Computed values

Calculations on the reaction Al* + F* + HBr(g) → AlBr* + HF(g) at a top Al atom (originally bonded to 6 F) on 6-fold site of α-AlF3(01-12) (lateral cell area of 1.92 nm²) with r²SCAN+rVV10 (remark: not checked against measurements) yield a reaction energy of ligand uptake of 0.38 eV. With HSE06 hybrid DFT, we obtain for an O vacancy with added H near the interface of HfO2 on Ge(001) (0.4 Å into the amorphous HfO2 from interface 1, the upper (001) face of Ge against HfO2) (remark: one site in one model) a total spin magnetic moment (q = +2) of 1 μ_B, a d(H–Ge), shortest bond of the H atom, q = +2 of 1.565 Å, a partial charge of the hydrogen atom from intrinsic atomic orbitals, charge state +2 of -0.12 e and a highest Hirshfeld atomic spin density, on Ge, q = +2 of 0.37 μ_B. Calculations on an added nickel atom in densified amorphous SiO2 (net charge -1, mean of per-cell minimum-energy sites) with r2SCAN meta-GGA (remark: this method missed its lab check; the glass is a bond-switching model) yield a shortest interatomic distance from Ni of 1.87 Å. Calculations on a free-standing [001] NW (diameter 0.76 nm) of Ni2Si in No. 62 (30 atoms per unit cell, composition Ni20Si10, T = 300 K, transport along the wire axis, projected onto atomic spheres) with r2SCAN meta-GGA (remark: magnetic here, unlike the bulk, perhaps spuriously) yield a relative contribution of under-coordinated atoms to the ballistic conductance of 80.0 %. With r²SCAN with half a core hole, we obtain for an O atom (of a hydroxyl; neighbours Ga at 1.89 Å (which has 4 O), Ga at 1.90 Å (4 O); H at 1.018 Å; 1.02 Å from the defect) at interstitial H (charge +1; as a hydroxyl; nearest metals Ga at 2.3 Å, Ga at 2.5 Å, Ga at 2.6 Å, Ga at 3.0 Å and Ga at 3.2 Å) in amorphous In-Ga-O with In:Ga = 1:5 (remark: such values missed their lab check; a learned potential made the glass) a chemical shift of the O K absorption edge onset vs. the same atom with the defect absent of 2.64 eV and an O K-edge XAS spectral centroid relative to that of the same atom in the absence of the defect of 1.83 eV. Calculations on gaseous Cu(CH3N(CH3)NH)(dmap) (dmap: 1-dimethylamino-2-propoxide) with ωB97X-D3(BJ) yield a magnitude of the dipole moment of 3.01 D. With HSE06 on r²SCAN geometries, we obtain for an In atom (bonded to 6 O; 3.96 Å from the defect) at an O vacancy holding one H (charge -1; as H on metal; the missing O was bonded to 1 Ga and 2 Zn; nearest metals Zn at 1.4 Å, Ga at 1.8 Å, Zn at 2.0 Å, Zn at 3.4 Å and In at 3.6 Å) in amorphous In-Ga-Zn-O (In:Ga:Zn = 1:1:4) (remark: such values missed their lab check, which had only other elements; a learned potential made the glass; it may ionize in a larger cell; metals trap two of the electrons, and in HSE06 such forms are almost never as stable as charge +1) a C_Q(¹¹⁵In) of 243 MHz. Calculations on helium interstitial at the extrinsic Frank partial in Si in No. 227 (Burgers vector 1/3⟨111⟩, line along ⟨110⟩, fault plane (111), core structure: 5/7 ring, with every atom fourfold, one defect per 15.4 Å of line) with dielectric-dependent r²SCAN hybrid on r²SCAN geometries (remark: the same calculation in r2SCAN missed its lab check) yield an Eb to the dislocation (q = 0, Eb > 0 attractive) of 0.39 eV. With HSE06 hybrid DFT, we obtain for Mg on Si's site in 3C-SiC in F-43m (3C polytype, charge -1, spin 1/2, about C3v symmetry, nucleus: Si with 4 C at 1.86 to 1.89 Å, 1.86 Å from the atom with the most spin, mean of 3 alike) (remark: the isotropic part lacks core polarization) an isotropic ²⁹Si hyperfine parameter A_iso of 27.5 MHz and a ²⁹Si anisotropic hyperfine parameter b (with A∥ = a + 2b) of 0.63 MHz. Calculations on the Zr_Al–Hf_Al center in AlN (charge 0, spin 1, about Cs symmetry, nucleus: Al with 4 N at 1.85 to 1.89 Å, 3.23 Å from the atom with the most spin, mean of 2 alike) with r²SCAN on HSE06 geometries (remark: the ground state is unsure; the isotropic part lacks core polarization) yield an isotropic component of the aluminum-27 hyperfine interaction of 12.3 MHz and an axial part b of the aluminum-27 hyperfine interaction (A∥ = A_iso + 2b) of 0.82 MHz. With HSE06-D3(BJ)//r²SCAN+rVV10, we obtain for the reaction O-H* + Sn(OMe)4 → O-Sn(OMe)3* + MeOH (first ligand exchange) on hydroxylated α-Al2O3(0001) surface with 15.3 nm⁻² of bridging OH (periodic cell with a 1.37 nm² cross section) an E_LUMO − E_vac of the slab after reaction, with any gaseous byproduct removed of -0.92 eV. Calculations on the third intermediate in the aqueous cleavage of the Si-O bond of SiF3-OAl(OH)3⁻ (a cluster model of a silicate of Al) by water (helped by H3PO4) (3 further explicit waters, etchant at 1 mol/L, associative path; at this point: adduct) with B3LYP-D4/C-PCM yield an interatomic distance r(Si-O) for the bond to the departing group of 1.778 Å. With r²SCAN ΔSCF on r²SCAN+rVV10 geometries, we obtain for a Si atom (in SiH3; bonded to 3 H, and to Ge of the surface) of reacted trisilylamine (split into SiH3 (on Ge) and H6NSi2 (on Si)) on bare Si0.5Ge0.5(100) in the p(2×2) buckled-dimer reconstruction (adsorption density 0.82 nm⁻²) (remark: its lab check passed, but had no case like this; one random arrangement of the alloy; other products may be lower) a binding energy Eb of the silicon 2p3/2 level with respect to the vacuum level of the surface without adsorbates (calibrated to one measured line) of 105.11 eV, a Si 2p3/2 chemical shift referenced to the substrate's own Si 2p3/2 line of 0.90 eV, an initial-state contribution to the substrate-referenced silicon 2p3/2 binding-energy shift of -0.25 eV and a final-state (screening) contribution to the Si 2p3/2 binding energy shift from the substrate line of 1.15 eV. Calculations on the gas-phase ligand exchange Sc(Me-amd)Cp2 + AlH3 → ScHCp2 + AlH2(Me-amd) (Me-amd: N,N'-dimethylacetamidinate) with collision-limit rate theory on PW6B95-D3(BJ)//ωB97X-D3(BJ) (remark: not checked against measurements; no saddle was found, and the real rate may be far lower; one step's saddle wasn't found in DFT; the pair may be trapped as a complex) yield a log10 of an upper bound on the high-pressure-limit rate coefficient in cm³ molecule⁻¹ s⁻¹ at 100 °C of -9.4, a log10 of an upper bound on the high-pressure-limit rate coefficient in cm³ molecule⁻¹ s⁻¹ at 200 °C of -9.4, a log10 of an upper bound on the high-pressure-limit rate coefficient in cm³ molecule⁻¹ s⁻¹ at 300 °C of -9.3 and a log10 of an upper bound on the high-pressure-limit rate coefficient in cm³ molecule⁻¹ s⁻¹ at 400 °C of -9.3. With r²SCAN ΔSCF on r²SCAN+rVV10 geometries, we obtain for an N atom (in C6H18N3Ta; bonded to 2 C and Ta; one of 3 alike) of the adsorbed product of the step O-Ta(NMe2)4* + H → O-Ta(NMe2)3* + HNMe2 (earlier: Ta(NMe2)5 binds at O-H and loses NMe2 as HNMe2) on (101)-oriented α-cristobalite SiO2 with a single-silanol surface concentration of 4.9 × 10¹⁴ cm⁻² (adsorption density 0.61 nm⁻²) (remark: its lab check passed, but had no case like this; the product may have lower forms) a binding energy Eb of the nitrogen 1s level with respect to the vacuum level of the surface without adsorbates (calibrated to one measured line) of 403.72 eV. With r²SCAN molecular dynamics, we obtain for the Al recoil in AlSb in No. 216 (struck atom bonded to 4 Sb, 144 atoms per cell, 0 K, momentum transfer along [-1 0.15 0.55], 46° off the direction to a bonded atom, Sb lying 5.0 Å downrange at a lateral offset of 1.2 Å) a peak displacement of the struck atom (18.8 eV recoil) of 3.76 Å and a peak displacement of the struck atom (20.6 eV recoil) of 5.60 Å. With r2SCAN meta-GGA, we obtain for Nb-doped Rh Σ5 (310)[001] symmetric tilt grain boundary (fcc) (on the most open Rh site of the GB, 1 solute/0.91 nm²) (remark: this method missed its lab check) a segregation energy relative to a substitutional site in bulk Rh (negative = favorable segregation) of -0.07 eV. With rev-vdW-DF2, we obtain for the reaction Mo(CH2CHCH2)Cp(CO)2* → Mo(CH2CCH2)Cp(CO)2* + H* on Mo(321) precovered with 1.8 (Cp) per nm² (simulation cell of 1.67 nm² in the surface plane) (remark: this method missed its lab check on clean surfaces' barriers; the clean surface was searched harder than the layer; it binds differently on the clean surface) a TS energy shift, covered minus clean surface, gas-referenced of 0.94 eV. Calculations on an In atom (bonded to 5 O; 3.79 Å from the defect) at interstitial H (charge -1; as a hydroxyl; nearest metals Zn at 2.4 Å, Zn at 2.6 Å, Zn at 2.7 Å, Zn at 2.9 Å and Zn at 3.0 Å) in amorphous In-Zn-O with In:Zn = 1:5 with r2SCAN meta-GGA (remark: not checked against measurements; a learned potential made the glass; it may ionize in a larger cell; metals trap two of the electrons, and in HSE06 such forms are almost never as stable as charge +1; without the cell's charged background, about 0.2 eV higher per unit of positive charge; with the core hole its sign may differ) yield an initial-state ΔBE(In 1s) vs. the In mean in the defect-free film of 0.07 eV and an initial-state ΔBE(In 1s) vs. the same atom without the defect of 0.03 eV. With rev-vdW-DF2, we obtain for a bilayer of GaSe-type Ga2SSe (S-Ga-Ga-Se from the bottom) on GaSe-type Ga2SSe (Se-Ga-Ga-S from the bottom) in AbbA AccA stacking (site letters run upward through the stack, cations lowercase and anions uppercase) (remark: not checked against measurements; sensitive to the choice of valence shells) a total energy relative to AbbA BaaB stacking of 66.58 meV per unit cell and a vertical distance between the nearest atomic planes of adjacent layers of 3.752 Å. Calculations on dissociation of adsorbed Zr(CH2)(CH3) into adsorbed Zr(CH3) and CH2 on the Al-terminated (110) surface of D0₂₃ ZrAl3 with RPBE//rev-vdW-DF2 (remark: this method puts whole depositions too far uphill) yield a reaction energy for separately adsorbed reactants and products of -0.11 eV. With HSE06 on r²SCAN geometries, we obtain for a Ga atom (bonded to 4 O at 1.82 to 1.88 Å) (the 2nd highest in coupling of 3 such) in amorphous In-Ga-Zn-O (In:Ga:Zn = 1:4:1) (pristine structure from quench run 4) (remark: such values missed their lab check; a learned potential made the glass) a gallium-71 quadrupolar coupling C_Q of 16.9 MHz. Calculations on a Ga atom (with a share of the trapped electrons; neighbours O at 1.86, 1.86 and 1.97 Å; nearest metal Ga at 2.57 Å; 1.44 Å from the defect) at an O vacancy (charge 0; the missing O was bonded to 2 Ga and 1 Zn; nearest metals Ga at 1.4 Å, Zn at 1.7 Å, Ga at 1.8 Å, Zn at 3.3 Å and Ga at 3.5 Å) in amorphous Ga-Zn-O with Ga:Zn = 2:1 with r2SCAN meta-GGA (remark: such values missed their lab check; a learned potential made the glass; the sign means little, as η is near 1) yield a gallium-71 quadrupolar coupling C_Q of 20.1 MHz and an electric-field-gradient (EFG) asymmetry η of 0.97. Calculations on C on O's site next to Hf on Ga's site in β-Ga2O3 in C2/m (charge -1, on the Ga site with 6 O at 1.94 to 2.08 Å and the O site with 4 Ga at 1.87 to 2.08 Å, atom: Hf with 5 O at 2.00 to 2.25 Å and 1 C at 2.10 Å, part of the defect) with r²SCAN ΔSCF (remark: such values missed their lab check, which had only other elements; the frozen core may make Hf's shifts 10 to 20% too large) yield a ΔEB(Hf 4f) relative to Hf_Ga (q = +1) of -1.89 eV, an initial-state contribution to the Hf 4f core-level shift relative to substitutional Hf on the Ga site in charge state +1 of -1.63 eV and a final-state component of the Hf 4f CLS (vs. Hf_Ga with q = +1) of -0.26 eV.